First-principles data

| Crystal | Space group | Case | Theory | High-energy cut-off of the phonon spectrum [meV] |
|---|---|---|---|---|
| cubic Ti₃Al₂O | P4₁32, cubic | - | r2SCAN meta-GGA | 58 |
| ZnTe | F-43m | electrons | PBEsol on HSE06 bands with spin–orbit coupling | 26 |
| NiPd2Zn3 | P4/mmm | - | r2SCAN meta-GGA | 30 |
| orthorhombic Pd₃Te₂ | Cmcm, orthorhombic | - | r2SCAN meta-GGA | 22 |
| Ti₂SnC MAX phase | - | - | PBEsol with spin–orbit coupling | 78 |
| cubic YPd₂Sn | Fm3̄m, cubic | - | PBEsol with spin–orbit coupling | 23 |
| orthorhombic LaRhIr | Imma, orthorhombic | - | PBEsol with spin–orbit coupling | 28 |
| tetragonal YAgSb₂ | P4/nmm, tetragonal | - | r2SCAN meta-GGA | 20 |
| orthorhombic YNiAl₃ | Pnma, orthorhombic | - | r2SCAN meta-GGA | 49 |
| tetragonal Sc₅Bi₄Te | I4/m, tetragonal | - | PBEsol with spin–orbit coupling | 27 |
| full-Heusler MgPd₂Sb | - | - | PBEsol with spin–orbit coupling | 31 |
| BiPtSe | P213 | - | PBEsol with spin–orbit coupling | 22 |
| C15 CaRh₂ | - | - | r2SCAN meta-GGA | 32 |
| Sc3Rh4In | R-3m | - | r2SCAN meta-GGA | 38 |
| orthorhombic YNiC₂ | Amm2, orthorhombic | - | r2SCAN meta-GGA | 170 |
| Hf6PtAl2 | P-62m | - | PBEsol with spin–orbit coupling | 39 |
| rocksalt InTe | - | - | PBEsol with spin–orbit coupling | 15 |
| hexagonal TiIrGa | P6̄2m, hexagonal | - | PBEsol with spin–orbit coupling | 41 |
| D022 HfGa₃ | I4/mmm, tetragonal | - | PBEsol with spin–orbit coupling | 29 |
| NdSb2 | Cmce | - | r2SCAN meta-GGA | 22 |
| orthorhombic CaPdIn₂ | Cmcm, orthorhombic | - | r2SCAN meta-GGA | 24 |
| YPdIn | P-62m | - | r2SCAN meta-GGA | 23 |
| hexagonal ThNi₂H₂ | P6/mmm, hexagonal | - | r2SCAN meta-GGA | 130 |
| monoclinic Ba₃Zn₂Si₄ | C2/m, monoclinic | - | r2SCAN meta-GGA | 46 |